{"formula": "[TiOCl3(OH)]²⁻ dianion in the aqueous phase", "case": "distorted square pyramidal, singlet", "xc": "B3LYP-D4/C-PCM with no outer waters", "highest harmonic vibrational frequency [cm⁻¹]": 3797}